[harmonic transition-state theory on rev-vdW-DF2] conversion of adsorbed C2H2 and adsorbed oxygen into adsorbed CHC and adsorbed OH on Ir(211) (remark: this method missed its lab check on barriers): lg(kf/s⁻¹) at 200 °C, site-normalised, unit coverages = -6.3, lg(kf/s⁻¹) at 300 °C, site-normalised, unit coverages = -2.8, lg(kf/s⁻¹) at 400 °C, site-normalised, unit coverages = -0.4, log10 of the reverse reaction rate per site in s⁻¹ at unit coverages and 300 °C = -4.0
[harmonic transition-state theory on RPBE//rev-vdW-DF2] the reaction CHNH* → CNH* + H* on Mo(111): lg(k_fwd/s⁻¹) at 200 °C = 10.6, lg(k_fwd/s⁻¹) at 300 °C = 11.0, lg(k_fwd/s⁻¹) at 400 °C = 11.3, log10 of the reverse reaction rate per site in s⁻¹ at unit coverages and 300 °C = 6.2
[harmonic transition-state theory on r2SCAN+rVV10//rev-vdW-DF2] conversion of adsorbed CH2CHCH and adsorbed oxygen into adsorbed CH2CHC and adsorbed OH on Ru(0001) (remark: the same calculation in rev-vdW-DF2 missed its lab check on barriers): lg(kf/s⁻¹) at 200 °C, site-normalised, unit coverages = -2.1, lg(kf/s⁻¹) at 300 °C, site-normalised, unit coverages = 0.6, lg(kf/s⁻¹) at 400 °C, site-normalised, unit coverages = 2.5, log10 of the reverse reaction rate per site in s⁻¹ at unit coverages and 300 °C = 3.9
[harmonic transition-state theory on r2SCAN+rVV10//rev-vdW-DF2] breakdown of CH3OH already adsorbed on rhodium (211) into CH3* and OH* (remark: the same calculation in rev-vdW-DF2 missed its lab check on barriers; a lower path, on which other bonds change too, may exist; the slab's lower magnetic state isn't used): lg(k_fwd/s⁻¹) at 200 °C = -1.6, lg(k_fwd/s⁻¹) at 300 °C = 0.9, lg(k_fwd/s⁻¹) at 400 °C = 2.7, log10 of the reverse reaction rate per site in s⁻¹ at unit coverages and 300 °C = -8.8, log10 of the fraction of gas-phase collisions with the surface that lead to reaction at 300 °C = -6.8